Computed values

Crystal  Case  Theory  Remark  0 K dissociation energy [eV]
gas-phase dissociation SiMe(OEt)⁺ → SiMe + OEt⁺ (rearranged)  -  ωB97M-V//ωB97X-D3(BJ)  not checked against measurements  3.16
gas-phase dissociation Ir(acac)(CO)2⁺ → Ir(CO)2 + acac⁺ (rearranged)  acac: acetylacetonato  ωB97M-V//ωB97X-D3(BJ)  not checked against measurements  4.74
gas-phase dissociation RhCp(PF3)⁺ → RhCp + PF3⁺  -  ωB97M-V//ωB97X-D3(BJ)  not checked against measurements  6.36
gas-phase reaction CoBr(CO)⁻ → CoBr⁻ + CO  -  ωB97M-V//ωB97X-D3(BJ)  not checked against measurements; unsure, as CCSD(T) disagrees; spin-contaminated; a ground state's spin is unsure  1.82
gas-phase dissociation GeMe2(OMe)⁻ → GeMe(OMe) + CH3⁻  -  ωB97M-V//ωB97X-D3(BJ)  not checked against measurements  2.99
gas-phase dissociation GeH3Et⁺ → GeH3⁺ + C2H5  -  ωB97M-V//ωB97X-D3(BJ)  not checked against measurements  1.66
the gas-phase dissociation XeF4⁻ → XeF3⁻ + F  -  ωB97M-V//ωB97X-D3(BJ)  not checked against measurements; unsure, as CCSD(T) disagrees  1.34
gas-phase dissociation PdCp(OH)⁻ → PdCp⁻ (rearranged) + OH  -  ωB97M-V//ωB97X-D3(BJ)  not checked against measurements  3.20
gas-phase reaction SiOCl⁻ → SiO⁻ + Cl  -  ωB97M-V//ωB97X-D3(BJ)  not checked against measurements  4.98
gas-phase dissociation Sb(OEt)3⁻ → Sb(OEt)2 + OEt⁻  -  ωB97M-V//ωB97X-D3(BJ)  not checked against measurements  1.93
elimination of neutral CO from gaseous Ni(CO)3(PH3)⁻ (a loosely bound anionic complex) to form Ni(CO)2(PH3)⁻  -  ωB97M-V//ωB97X-D3(BJ)  not checked against measurements; the double hybrid and the other functionals disagree  0.80
the gas-phase dissociation SnMe(OH)2⁻ → SnMe(OH)⁻ + OH  -  ωB97M-V//ωB97X-D3(BJ)  not checked against measurements  4.10
gas-phase dissociation Si(nPr)(OMe)2⁺ → Si(nPr)(OMe) + OCH3⁺ (rearranged)  -  ωB97M-V//ωB97X-D3(BJ)  not checked against measurements  4.73
the gas-phase dissociation BF3(OMe2)⁻ (in loosely held pieces) → BF2(OMe2)⁻ (as loosely held pieces) + F  -  ωB97M-V//ωB97X-D3(BJ)  not checked against measurements  7.37
gas-phase dissociation Zr(OMe)2⁻ → Zr(OMe) + OCH3⁻  -  ωB97M-V//ωB97X-D3(BJ)  not checked against measurements  4.02
gas-phase dissociation MoO(acac)2⁺ → MoO(acac)⁺ + acac  acac: acetylacetonato  ωB97M-V//ωB97X-D3(BJ)  not checked against measurements; far from the other functionals  5.20
gas-phase dissociation InCpCl2⁺ (rearranged) → InCl2⁺ + Cp  -  ωB97M-V//ωB97X-D3(BJ)  not checked against measurements  1.87
the gas-phase dissociation TaOF3⁺ → TaOF2⁺ + F  -  ωB97M-V//ωB97X-D3(BJ)  not checked against measurements  3.73
gas-phase dissociation V(OMe)3⁻ → V(OMe)2 + OCH3⁻  -  ωB97M-V//ωB97X-D3(BJ)  not checked against measurements  2.67
gas-phase dissociation HNO3⁺ (in loosely held pieces) → NO2 + OH⁺  parent molecule: nitric acid  ωB97M-V//ωB97X-D3(BJ)  not checked against measurements  3.85
gas-phase dissociation Ir(OMe)⁺ → Ir + OCH3⁺ (rearranged)  -  ωB97M-V//ωB97X-D3(BJ)  not checked against measurements  1.71
gas-phase dissociation Ag(MeCp)⁺ (rearranged) → Ag⁺ + MeCp  -  ωB97M-V//ωB97X-D3(BJ)  not checked against measurements  1.91
gas-phase dissociation As(OEt)2⁻ → As(OEt)⁻ + OEt  -  ωB97M-V//ωB97X-D3(BJ)  not checked against measurements; a structure keeps a stray imaginary mode  3.08
the gas-phase dissociation SiMe2Br⁻ → SiMe2 + Br⁻  -  ωB97M-V//ωB97X-D3(BJ)  not checked against measurements  1.43
gas-phase dissociation InMe(acac)⁺ → In(acac) + CH3⁺  acac: acetylacetonato  ωB97M-V//ωB97X-D3(BJ)  not checked against measurements  4.74
CHF2 + F⁺ dissociation channel of isolated CHF3⁺  -  ωB97M-V//ωB97X-D3(BJ)  not checked against measurements  9.42
gas-phase dissociation SnMe3(NH2)⁺ → SnMe2(NH2) + CH3⁺  -  ωB97M-V//ωB97X-D3(BJ)  not checked against measurements  4.44
GeF3(OH)⁺ → OH⁺ + GeF3 (gas phase)  -  ωB97M-V//ωB97X-D3(BJ)  not checked against measurements  4.76
the gas-phase dissociation Ru(PhEt)(chd)⁺ → Ru(chd) + PhEt⁺  PhEt: ethylbenzene, chd: 1,3-cyclohexadiene  ωB97M-V//ωB97X-D3(BJ)  not checked against measurements  5.66
Co(SiCl3)(CO)3⁺ → SiCl3⁺ + Co(CO)3 (gas phase)  -  ωB97M-V//ωB97X-D3(BJ)  not checked against measurements; the double hybrid and the other functionals disagree  2.68
dissociation of TiCl2Br2⁻ into TiClBr2 and Cl⁻ in the gas phase  -  ωB97M-V//ωB97X-D3(BJ)  not checked against measurements; unsure, as CCSD(T) disagrees  3.23
the gas-phase dissociation AuCl(CO)⁺ → AuCl + CO⁺  -  ωB97M-V//ωB97X-D3(BJ)  not checked against measurements  6.04